At the r2SCAN meta-GGA level, Ni4HfMg3 (P4/mmm, no. 123) shows a number of electrons in occupied 5d states per Hf atom of 3.3, a Hf 5d-band center vs. E_F (occupied states) of -2.96 eV, a number of electrons in occupied 3d states per Ni atom of 9.0 and a Ni 3d-band center vs. E_F (occupied states) of -1.93 eV.
According to r2SCAN meta-GGA, Ga4Rh5Sc (P4/mmm, no. 123) has a mean imaginary part of the interband dielectric function from 800 to 2500 nm of 28.